DFT results

- o-Hf0.5Zr0.5O2(100) on a-SiO2, Hf atom (bonded to 6 O at 2.04 to 2.21 Å; 2.1 Å from the defect's centre; 4.0 Å into the orthorhombic Hf0.5Zr0.5O2 from the interface) at an O vacancy (charge 0; 4.5 Å into the orthorhombic Hf0.5Zr0.5O2 from the interface) in a stack: r2SCAN ΔSCF on HSE06 geometries (remark: atoms' shifts narrowly missed their lab check; one small model of the interface; the alloy is an ordered stand-in; the frozen core made Hf's shifts 21% too large in test molecules) core-level Hf 4f binding-energy shift (relative to the mean line inside the orthorhombic Hf0.5Zr0.5O2 without the defect) -0.63 eV
- HfSiO4 (space group I41/amd), Si on Hf's site next to a vacancy of O, charge +2, atom: Hf with 7 O at 2.01 to 2.43 Å, 2.2 Å from the defect: r2SCAN ΔSCF (remark: such values missed their lab check, which had only other elements; the frozen core may make Hf's shifts 10 to 20% too large) core-level Hf 4f binding-energy shift (relative to the perfect crystal) 0.91 eV, initial-state part of the Hf 4f shift (relative to the perfect crystal) 0.90 eV, final-state (screening) part of the Hf 4f shift (relative to the perfect crystal) 0.01 eV
- monolayer WS2 capped with amorphous HfO2, Hf atom (bonded to 5 O at 1.93 to 2.12 Å; 2.5 Å from the defect's centre; 2.0 Å into the amorphous HfO2 from the interface) at an O vacancy (charge +2; 2.1 Å into the amorphous HfO2 from the interface) in a stack: HSE06 ΔSCF on HSE06+D3(BJ) geometries (remark: atoms' shifts narrowly missed their lab check; one small model of the interface; includes a wider rearrangement of the stack; the frozen core made Hf's shifts 21% too large in test molecules) core-level Hf 4f binding-energy shift (relative to the mean line inside the amorphous HfO2 without the defect) 0.24 eV
- HfO2 on In3GaZn2O8 (both amorphous), Hf atom (bonded to 6 O at 2.00 to 2.27 Å; 3.1 Å from the defect's centre; 4.4 Å into the amorphous HfO2 from the interface) at an O vacancy (charge +2; 5.5 Å into the amorphous HfO2 from the interface) in a stack: HSE06 ΔSCF (remark: atoms' shifts narrowly missed their lab check; one small model of the interface; includes a wider rearrangement of the stack; atoms move off their sites; the frozen core made Hf's shifts 21% too large in test molecules; not converged with the cell's size) core-level Hf 4f binding-energy shift (relative to the same atom without the defect) 0.72 eV